{"formula": "HfZrCo2", "sg": "P4/mmm", "xc": "r²SCAN", "imaginary part of the dielectric constant due to interband transitions at 0.5 eV": 19, "imaginary part of the dielectric constant due to interband transitions at 0.75 eV": 21, "imaginary part of the dielectric constant due to interband transitions at 1 eV": 18, "imaginary part of the dielectric constant due to interband transitions at 1.25 eV": 14, "imaginary part of the dielectric constant due to interband transitions at 1.5 eV": 12, "imaginary part of the dielectric constant due to interband transitions at 2 eV": 15}
{"formula": "ordered Mg₀.₁₂₅Zn₀.₈₇₅", "sg": "Fm-3m", "xc": "r²SCAN", "imaginary part of the dielectric constant due to interband transitions at 0.5 eV": 196, "imaginary part of the dielectric constant due to interband transitions at 0.75 eV": 89, "imaginary part of the dielectric constant due to interband transitions at 1 eV": 36, "imaginary part of the dielectric constant due to interband transitions at 1.25 eV": 20, "imaginary part of the dielectric constant due to interband transitions at 1.5 eV": 12, "imaginary part of the dielectric constant due to interband transitions at 2 eV": 7.4}
{"formula": "Au8GaSi2", "sg": "C2/m", "xc": "r²SCAN", "imaginary part of the dielectric constant due to interband transitions at 3 eV": 9.5, "imaginary part of the dielectric constant due to interband transitions at 5 eV": 5.4}
{"formula": "Ta3Cr", "sg": "Immm", "xc": "r²SCAN", "imaginary part of the dielectric constant due to interband transitions at 0.5 eV": 50, "imaginary part of the dielectric constant due to interband transitions at 0.75 eV": 40, "imaginary part of the dielectric constant due to interband transitions at 1 eV": 37, "imaginary part of the dielectric constant due to interband transitions at 1.25 eV": 30, "imaginary part of the dielectric constant due to interband transitions at 1.5 eV": 25, "imaginary part of the dielectric constant due to interband transitions at 2 eV": 21}
{"formula": "Y₂Pt₄Ga₃", "sg": "Cmce", "xc": "r²SCAN", "imaginary part of the dielectric constant due to interband transitions at 3 eV": 12, "imaginary part of the dielectric constant due to interband transitions at 5 eV": 7.6}
{"formula": "SrCu2SeS", "sg": "Cmcm", "xc": "r²SCAN", "imaginary part of the dielectric constant due to interband transitions at 3 eV": 4.4, "imaginary part of the dielectric constant due to interband transitions at 5 eV": 6.6}
{"formula": "Sc₂HfPt₃", "sg": "Immm", "xc": "r²SCAN", "imaginary part of the dielectric constant due to interband transitions at 0.5 eV": 45, "imaginary part of the dielectric constant due to interband transitions at 0.75 eV": 36, "imaginary part of the dielectric constant due to interband transitions at 1 eV": 31, "imaginary part of the dielectric constant due to interband transitions at 1.25 eV": 22, "imaginary part of the dielectric constant due to interband transitions at 1.5 eV": 22, "imaginary part of the dielectric constant due to interband transitions at 2 eV": 20}
{"formula": "MgZr₅Ru₄", "sg": "P4/mmm", "xc": "r²SCAN", "imaginary part of the dielectric constant due to interband transitions at 3 eV": 16, "imaginary part of the dielectric constant due to interband transitions at 5 eV": 13}
{"formula": "Fe₂RhIr", "sg": "P4/mmm", "xc": "r²SCAN", "imaginary part of the dielectric constant due to interband transitions at 0.5 eV": 43, "imaginary part of the dielectric constant due to interband transitions at 0.75 eV": 45, "imaginary part of the dielectric constant due to interband transitions at 1 eV": 54, "imaginary part of the dielectric constant due to interband transitions at 1.25 eV": 52, "imaginary part of the dielectric constant due to interband transitions at 1.5 eV": 43, "imaginary part of the dielectric constant due to interband transitions at 2 eV": 54}
{"formula": "AgZnGa₂", "sg": "P4/mmm", "xc": "r²SCAN", "imaginary part of the dielectric constant due to interband transitions at 0.5 eV": 88, "imaginary part of the dielectric constant due to interband transitions at 0.75 eV": 38, "imaginary part of the dielectric constant due to interband transitions at 1 eV": 40, "imaginary part of the dielectric constant due to interband transitions at 1.25 eV": 24, "imaginary part of the dielectric constant due to interband transitions at 1.5 eV": 17, "imaginary part of the dielectric constant due to interband transitions at 2 eV": 18}
{"formula": "Ba₂CuAsP", "sg": "Pmmn", "xc": "r2SCAN+rVV10", "imaginary part of the dielectric constant due to interband transitions at 0.5 eV": 9.7, "imaginary part of the dielectric constant due to interband transitions at 0.75 eV": 8.9, "imaginary part of the dielectric constant due to interband transitions at 1 eV": 4.0, "imaginary part of the dielectric constant due to interband transitions at 1.25 eV": 2.0, "imaginary part of the dielectric constant due to interband transitions at 1.5 eV": 8.2, "imaginary part of the dielectric constant due to interband transitions at 2 eV": 6.0}
{"formula": "La₃Ru₂Zn₉", "sg": "Immm", "xc": "r²SCAN", "imaginary part of the dielectric constant due to interband transitions at 0.5 eV": 91, "imaginary part of the dielectric constant due to interband transitions at 0.75 eV": 62, "imaginary part of the dielectric constant due to interband transitions at 1 eV": 48, "imaginary part of the dielectric constant due to interband transitions at 1.25 eV": 37, "imaginary part of the dielectric constant due to interband transitions at 1.5 eV": 29, "imaginary part of the dielectric constant due to interband transitions at 2 eV": 20}
{"formula": "Ca₃Cd₂Ga", "sg": "P-3m1", "xc": "r²SCAN", "imaginary part of the dielectric constant due to interband transitions at 0.5 eV": 79, "imaginary part of the dielectric constant due to interband transitions at 0.75 eV": 18, "imaginary part of the dielectric constant due to interband transitions at 1 eV": 9.7, "imaginary part of the dielectric constant due to interband transitions at 1.25 eV": 7.4, "imaginary part of the dielectric constant due to interband transitions at 1.5 eV": 8.3, "imaginary part of the dielectric constant due to interband transitions at 2 eV": 9.3}
{"formula": "MgZr2Zn3", "sg": "P4/mmm", "xc": "r²SCAN", "imaginary part of the dielectric constant due to interband transitions at 0.5 eV": 58, "imaginary part of the dielectric constant due to interband transitions at 0.75 eV": 44, "imaginary part of the dielectric constant due to interband transitions at 1 eV": 33, "imaginary part of the dielectric constant due to interband transitions at 1.25 eV": 24, "imaginary part of the dielectric constant due to interband transitions at 1.5 eV": 19, "imaginary part of the dielectric constant due to interband transitions at 2 eV": 17}
{"formula": "Ba₃Pt₄Zn₂In₂", "sg": "P-3m1", "xc": "r²SCAN", "imaginary part of the dielectric constant due to interband transitions at 0.5 eV": 53, "imaginary part of the dielectric constant due to interband transitions at 0.75 eV": 36, "imaginary part of the dielectric constant due to interband transitions at 1 eV": 29, "imaginary part of the dielectric constant due to interband transitions at 1.25 eV": 22, "imaginary part of the dielectric constant due to interband transitions at 1.5 eV": 20, "imaginary part of the dielectric constant due to interband transitions at 2 eV": 17}
{"formula": "SrRuGa₆", "sg": "P4/mmm", "xc": "r²SCAN", "imaginary part of the dielectric constant due to interband transitions at 3 eV": 14, "imaginary part of the dielectric constant due to interband transitions at 5 eV": 8.1}
{"formula": "Y₃Mg₃CuAuGa", "sg": "P-6", "xc": "r²SCAN", "imaginary part of the dielectric constant due to interband transitions at 3 eV": 8.1, "imaginary part of the dielectric constant due to interband transitions at 5 eV": 6.3}
{"formula": "Ag5In2O6", "sg": "P-31m", "xc": "r²SCAN", "imaginary part of the dielectric constant due to interband transitions at 0.5 eV": 11, "imaginary part of the dielectric constant due to interband transitions at 0.75 eV": 4.0, "imaginary part of the dielectric constant due to interband transitions at 1 eV": 2.2, "imaginary part of the dielectric constant due to interband transitions at 1.25 eV": 2.7, "imaginary part of the dielectric constant due to interband transitions at 1.5 eV": 1.9, "imaginary part of the dielectric constant due to interband transitions at 2 eV": 2.3}
{"formula": "Sr₂Mg₁₂Al₇", "sg": "P-3", "xc": "r²SCAN", "imaginary part of the dielectric constant due to interband transitions at 0.5 eV": 53, "imaginary part of the dielectric constant due to interband transitions at 0.75 eV": 36, "imaginary part of the dielectric constant due to interband transitions at 1 eV": 48, "imaginary part of the dielectric constant due to interband transitions at 1.25 eV": 48, "imaginary part of the dielectric constant due to interband transitions at 1.5 eV": 48, "imaginary part of the dielectric constant due to interband transitions at 2 eV": 30}
{"formula": "Mg₅Pd₂", "sg": "Ibam", "xc": "r²SCAN", "imaginary part of the dielectric constant due to interband transitions at 0.5 eV": 112, "imaginary part of the dielectric constant due to interband transitions at 0.75 eV": 64, "imaginary part of the dielectric constant due to interband transitions at 1 eV": 34, "imaginary part of the dielectric constant due to interband transitions at 1.25 eV": 18, "imaginary part of the dielectric constant due to interband transitions at 1.5 eV": 11, "imaginary part of the dielectric constant due to interband transitions at 2 eV": 6.4}
{"formula": "BaSr3Al8", "sg": "P3m1", "xc": "r²SCAN", "imaginary part of the dielectric constant due to interband transitions at 3 eV": 13, "imaginary part of the dielectric constant due to interband transitions at 5 eV": 4.4}
{"formula": "RbCoOsP₂", "sg": "I-4m2", "xc": "r²SCAN", "imaginary part of the dielectric constant due to interband transitions at 0.5 eV": 6.3, "imaginary part of the dielectric constant due to interband transitions at 0.75 eV": 3.7, "imaginary part of the dielectric constant due to interband transitions at 1 eV": 4.9, "imaginary part of the dielectric constant due to interband transitions at 1.25 eV": 7.6, "imaginary part of the dielectric constant due to interband transitions at 1.5 eV": 9.3, "imaginary part of the dielectric constant due to interband transitions at 2 eV": 14}
{"formula": "TbPt₂Si₂", "sg": "I4/mmm", "xc": "r²SCAN", "imaginary part of the dielectric constant due to interband transitions at 0.5 eV": 43, "imaginary part of the dielectric constant due to interband transitions at 0.75 eV": 41, "imaginary part of the dielectric constant due to interband transitions at 1 eV": 30, "imaginary part of the dielectric constant due to interband transitions at 1.25 eV": 22, "imaginary part of the dielectric constant due to interband transitions at 1.5 eV": 19, "imaginary part of the dielectric constant due to interband transitions at 2 eV": 11}
{"formula": "La₄S₂Br₃", "sg": "P-3m1", "xc": "r2SCAN+rVV10", "imaginary part of the dielectric constant due to interband transitions at 0.5 eV": 32, "imaginary part of the dielectric constant due to interband transitions at 0.75 eV": 18, "imaginary part of the dielectric constant due to interband transitions at 1 eV": 12, "imaginary part of the dielectric constant due to interband transitions at 1.25 eV": 9.0, "imaginary part of the dielectric constant due to interband transitions at 1.5 eV": 17, "imaginary part of the dielectric constant due to interband transitions at 2 eV": 2.7}